Calculated properties

r2SCAN with a full core hole run on amorphous In-Zn oxide (In:Zn = 1:5), O atom (neighbours Zn at 1.97 Å (which has 4 O), Zn at 1.99 Å (4 O), Zn at 2.01 Å (4 O), Zn at 2.03 Å (4 O)), defect-free, quenched sample 3, 1 eV broadening, energy scale calibrated to ZnO's measured peak (remark: not checked against measurements; a learned potential made the glass) finished: O K-edge absorption cross section at the 1st of 2 peaks = 0.91 Mb, σ_peak (O K-edge, 2nd of 2 peaks) = 1.49 Mb
r²SCAN run on Ti2AlN (P63/mmc), MAX-phase structure, in shear on (0001) along [2-1-10], other stresses relaxed (remark: this method missed its lab check) finished: theoretical strength in shear τ_th (first local maximum of the Cauchy stress) = 14.5 GPa, normalized ideal shear strength τ_max/G = 0.104
B2GP-PLYP-D3(BJ)//ωB97X-D3(BJ) run on dissociative attachment of an electron to an isolated TaCl₃(OH) molecule to give atomic chlorine and the rearranged anion TaCl₂(OH)⁻ (remark: not checked against measurements) finished: thermochemical threshold at 0 K = 3.34 eV
PBEsol on r2SCAN geometries run on an extra Nb atom in amorphous W36Si14N50, relaxed from the largest voids, mean over sites (remark: the same calculation in r2SCAN missed its lab check; a learned potential made the glass; the electronic state varies in some hops; other atoms move most in some hops; single hops understate the barrier to diffusion) finished: min E_m (single hop) = 1.57 eV, transition-state solution energy for the easiest hop, relative to bulk niobium = 0.36 eV
r2SCAN+rVV10 run on hydroxylated α-cristobalite SiO₂(101) (single silanols, 4.9 OH/nm²), band of the bend of OH bonded to Si (mixed with the Si-O stretch of OH bonded to Si; motion of the slab's own bonds; the higher in wavenumber of 2 such; 2 modes per cell) at the reacting site before the step O-SiMe3* + SiCl4 → O-SiCl3* + SiMe3Cl (earlier: SiMe3(NMe2) binds at O-H and loses NMe2 as HNMe2), slab model with a cell area of 1.6 nm² (remark: such values missed their lab check in r2SCAN+rVV10) finished: harmonic wavenumber of the lowest mode in the band = 964 cm-1, position of the band's highest-lying mode in the harmonic approximation = 984 cm-1
r²SCAN run on gallium oxide (Ga₂O₃) (C2/m, no. 12), isostructural with β-Ga2O3, b < c < a setting, β = 104°, uniaxial deformation normal to (010) without Poisson relaxation finished: elastic strain energy per atom under a tensile strain of 1.2% = 1.5 meV/atom, elastic strain energy per atom under a tensile strain of 3% = 9.6 meV/atom, elastic strain energy per atom under a tensile strain of 6% = 36.8 meV/atom
CCSD(T)//ωB97X-D3(BJ) run on protonolysis reaction AlH(CH₃)₂(g) + HBr(g) → AlH(CH₃)Br(g) + CH₄(g) finished: ΔH of reaction at 298 K = -169.5 kJ mol⁻¹
r²SCAN run on Y-for-Ta substitution in amorphous Ta₅₀C₂₅N₂₅, arithmetic mean over sites (remark: not checked against measurements; a learned potential made the glass) finished: substitution energy with bulk Y and bulk Ta as reference states = 0.62 eV
RPBE on r2SCAN geometries run on IrSi (Pnma), Ru on Si's site, rich limits set by the pure elements or spontaneous vacancies, ignoring other compounds (remark: not checked against measurements) finished: solution energy of Ru under Ir-rich conditions, relative to bulk Ru = 2.02 eV, solution energy of Ru under Si-rich conditions, relative to bulk Ru = 3.35 eV
r²SCAN run on amorphous In-Ga-Zn-O (In:Ga:Zn = 5:1:6), metal with a share of the trapped electrons at interstitial H (charge -1; with two electrons trapped on metals) (remark: such values missed their lab check; a learned potential made the glass; most sites may ionize in a larger cell; some sites aren't minima in HSE06; most sites include a lasting rearrangement of the glass; most sites are probably less stable than at charge +1) finished: ⁶⁷Zn QCC magnitude (C_Q), avg. of 12 sites where the metal is Zn = 17.0 MHz, 12-site minimum of the magnitude of C_Q = eQV_zz/h for Zn-67 where the atom in question is Zn = 10.1 MHz, maximum absolute nuclear quadrupole coupling constant C_Q of zinc-67 among 12 sites where that atom is zinc = 23.0 MHz, ⁶⁷Zn C_Q magnitude std. dev. (1σ, 12 Zn sites) = 4.3 MHz
transition-state theory on r2SCAN+rVV10 run on glassy CaMgSi₂O₆, one He atom (remark: not checked against measurements; a learned potential made the glass; uncertain by an order of magnitude or more; a real film may be far more permeable; in some cells what the saddle joins is unconfirmed, or the barrier is only a lower bound for its path) finished: log10 permeability in mol/(m s Pa) at 25 °C (dilute-gas limit, median of 5 cells) = -28.3, log10 permeability in mol/(m s Pa) at 200 °C (dilute-gas limit, median of 5 cells) = -22.7, log10 permeability in mol/(m s Pa) at 400 °C (dilute-gas limit, median of 5 cells) = -19.9, log10 permeability in mol/(m s Pa) at 900 °C (dilute-gas limit, median of 5 cells) = -17.1
harmonic transition-state theory on rev-vdW-DF2 run on SiH(CH₃)₃* → Si(CH₃)₃* + H* on Mo(110) precovered with 5.3 Br/nm², periodic surface cell of 1.12 square nanometres (remark: this method missed its lab check on clean surfaces' barriers; the layer rearranges into a higher form than its reference, and a lower one may exist; may be too fast, as any rise to the separated fragments isn't counted) finished: base-10 logarithm of the forward reaction rate constant in s⁻¹ at 200 °C = 10.3, base-10 logarithm of the forward reaction rate constant in s⁻¹ at 300 °C = 10.5, base-10 logarithm of the forward reaction rate constant in s⁻¹ at 400 °C = 10.7